Simulation summary

transition-state theory with Eckart tunneling on ωB97M-V//ωB97X-D3(BJ) gives the gas-phase reaction Si(CH3)3(N(CH3)2) + SiH(OSiH3)3 → SiH(CH3)3 + Si(OSiH3)3(N(CH3)2) (second reactant: a molecular model of a hydride; surface modeled: silica) (remark: not checked against measurements) a base-10 logarithm of the limiting high-pressure rate constant k_∞ in cm³ molecule⁻¹ s⁻¹ at 100 °C of -32.0, a base-10 logarithm of the limiting high-pressure rate constant k_∞ in cm³ molecule⁻¹ s⁻¹ at 200 °C of -28.9, a base-10 logarithm of the limiting high-pressure rate constant k_∞ in cm³ molecule⁻¹ s⁻¹ at 300 °C of -26.9 and a base-10 logarithm of the limiting high-pressure rate constant k_∞ in cm³ molecule⁻¹ s⁻¹ at 400 °C of -25.4.
transition-state theory with Eckart tunneling on PBE0-D3(BJ)//ωB97X-D3(BJ) gives the reaction SiHCl₃(g) + SiH₂Cl₂(g) → SiHCl₂SiHCl₂(g) + HCl(g) (remark: not checked against measurements) a base-10 logarithm of the limiting high-pressure rate constant k_∞ in cm³ molecule⁻¹ s⁻¹ at 100 °C of -46.9, a base-10 logarithm of the limiting high-pressure rate constant k_∞ in cm³ molecule⁻¹ s⁻¹ at 200 °C of -40.1, a base-10 logarithm of the limiting high-pressure rate constant k_∞ in cm³ molecule⁻¹ s⁻¹ at 300 °C of -35.5 and a base-10 logarithm of the limiting high-pressure rate constant k_∞ in cm³ molecule⁻¹ s⁻¹ at 400 °C of -32.3.
transition-state theory with Eckart tunneling on r²SCAN-D4//ωB97X-D3(BJ) gives the gas-phase reaction RuO4 + Si(CH3)(OSiH3)3 → RuO3(OSi(OSiH3)3)(CH3) (second reactant: a molecular model of a methyl; surface modeled: a low-k organosilicate) (remark: not checked against measurements; spin-contaminated) a base-10 logarithm of the limiting high-pressure rate constant k_∞ in cm³ molecule⁻¹ s⁻¹ at 100 °C of -45.7, a base-10 logarithm of the limiting high-pressure rate constant k_∞ in cm³ molecule⁻¹ s⁻¹ at 200 °C of -39.2, a base-10 logarithm of the limiting high-pressure rate constant k_∞ in cm³ molecule⁻¹ s⁻¹ at 300 °C of -34.9 and a base-10 logarithm of the limiting high-pressure rate constant k_∞ in cm³ molecule⁻¹ s⁻¹ at 400 °C of -31.8.
transition-state theory with Eckart tunneling on PBE0-D3(BJ)//ωB97X-D3(BJ) predicts that the gas-phase reaction HN(CH3)2 + cyclo[OSiH2OSiH2OSiH2] → CH3N(CH3)SiH2OSiH2OSiH2OH (second reactant: a molecular model of a siloxane ring of three Si; surface modeled: silica) (remark: not checked against measurements) has a base-10 logarithm of the limiting high-pressure rate constant k_∞ in cm³ molecule⁻¹ s⁻¹ at 100 °C of -25.4, a base-10 logarithm of the limiting high-pressure rate constant k_∞ in cm³ molecule⁻¹ s⁻¹ at 200 °C of -23.0, a base-10 logarithm of the limiting high-pressure rate constant k_∞ in cm³ molecule⁻¹ s⁻¹ at 300 °C of -21.5 and a base-10 logarithm of the limiting high-pressure rate constant k_∞ in cm³ molecule⁻¹ s⁻¹ at 400 °C of -20.4.
transition-state theory with Eckart tunneling on ωB97M-V//ωB97X-D3(BJ) gives the gas-phase reaction of PtCl₂(CO) with CH₄ giving the oxidative-addition product PtH(CH₃)Cl₂(CO) (remark: this method missed its lab check on rates; may be far slower at low pressure) a base-10 logarithm of the limiting high-pressure rate constant k_∞ in cm³ molecule⁻¹ s⁻¹ at 100 °C of -19.2, a base-10 logarithm of the limiting high-pressure rate constant k_∞ in cm³ molecule⁻¹ s⁻¹ at 200 °C of -17.8, a base-10 logarithm of the limiting high-pressure rate constant k_∞ in cm³ molecule⁻¹ s⁻¹ at 300 °C of -16.8 and a base-10 logarithm of the limiting high-pressure rate constant k_∞ in cm³ molecule⁻¹ s⁻¹ at 400 °C of -16.1.
transition-state theory with Eckart tunneling on CCSD(T)//ωB97X-D3(BJ) predicts that the gas-phase oxidative addition IrCl(CO)3 + HCl → IrHCl2(CO)3 (remark: the same calculation in ωB97M-V missed its lab check on rates; may be far slower at low pressure; its basis overbinds saddles with such heavy atoms, so the barrier is probably too low) has a base-10 logarithm of the limiting high-pressure rate constant k_∞ in cm³ molecule⁻¹ s⁻¹ at 100 °C of -25.7, a base-10 logarithm of the limiting high-pressure rate constant k_∞ in cm³ molecule⁻¹ s⁻¹ at 200 °C of -23.1, a base-10 logarithm of the limiting high-pressure rate constant k_∞ in cm³ molecule⁻¹ s⁻¹ at 300 °C of -21.4 and a base-10 logarithm of the limiting high-pressure rate constant k_∞ in cm³ molecule⁻¹ s⁻¹ at 400 °C of -20.1.
transition-state theory with Eckart tunneling on ωB97M-V//ωB97X-D3(BJ) gives the reaction Zn(CH₃)₂(g) + SiH₄(g) → Zn(SiH₃)(CH₃)(g) + CH₄(g) (remark: not checked against measurements) a base-10 logarithm of the limiting high-pressure rate constant k_∞ in cm³ molecule⁻¹ s⁻¹ at 100 °C of -37.4, a base-10 logarithm of the limiting high-pressure rate constant k_∞ in cm³ molecule⁻¹ s⁻¹ at 200 °C of -32.2, a base-10 logarithm of the limiting high-pressure rate constant k_∞ in cm³ molecule⁻¹ s⁻¹ at 300 °C of -28.6 and a base-10 logarithm of the limiting high-pressure rate constant k_∞ in cm³ molecule⁻¹ s⁻¹ at 400 °C of -26.0.
transition-state theory with Eckart tunneling on r²SCAN-D4//ωB97X-D3(BJ) predicts that the gas-phase reaction Al(CH3CH(CH3)O)(CH3)2 + cyclo[CH2SiH2CH2SiH2] → Al(CH2SiH2CH2SiH2OCH(CH3)2)(CH3)2 (second reactant: a molecular model of a carbosilane ring of two Si; surface modeled: a low-k organosilicate) (remark: not checked against measurements; another of the model's groups binds in the highest saddle, which may lie too low; overstated, as the saddle lies below the reactants) has a base-10 logarithm of the limiting high-pressure rate constant k_∞ in cm³ molecule⁻¹ s⁻¹ at 100 °C of -16.0, a base-10 logarithm of the limiting high-pressure rate constant k_∞ in cm³ molecule⁻¹ s⁻¹ at 200 °C of -16.1, a base-10 logarithm of the limiting high-pressure rate constant k_∞ in cm³ molecule⁻¹ s⁻¹ at 300 °C of -16.1 and a base-10 logarithm of the limiting high-pressure rate constant k_∞ in cm³ molecule⁻¹ s⁻¹ at 400 °C of -16.1.